DFT results

| Crystal | Case | Theory | Remark | Result |
|---|---|---|---|---|
| Cd adatom on free-standing graphene with a hexavacancy (one six-membered ring missing) whose 6 rim atoms are replaced by N | - | r2SCAN+rVV10 | this method missed its lab check | binding energy at the global-minimum site with respect to the free atom, positive if bound 1.87 eV; energy at the most stable site relative to bulk Cd -0.54 eV; energy at the global minimum site vs. adatom on the pristine sheet -1.69 eV |
| substrate-free film comprising 2 (111) cation planes of the cubic HfO2 crystal (P-43m) | before adsorption | r2SCAN on r2SCAN+rVV10 geometries | not checked against measurements; the film left that phase as it relaxed, and what it became depends on the search | slab energy in excess of the bulk crystal divided by the total area of both surfaces 1.180 J m⁻²; energy difference E − Em (m: bulk monoclinic P21/c phase) 993.6 meV per cation; magnitude of the vacuum-level step across the film 0.00 eV |
| amorphous InZnO_x (In/Zn = 1/5) | In atom (bonded to 5 O at 2.07 to 2.15 Å), defect-free, melt-quenched sample 2 | r2SCAN with semicore states | such values missed their lab check, which had only other elements; a learned potential made the glass | C_Q(¹¹⁵In) 143 MHz |
| Pd in place of one Si atom 4.4 Å below the Si-terminated C54-TiSi2(111) surface | axes a < b < c | rev-vdW-DF2 | this method missed its lab check on pure metals; the clean surface is partly reconstructed | E_f(Pd_Si) with respect to solid Pd and Si 0.70 eV |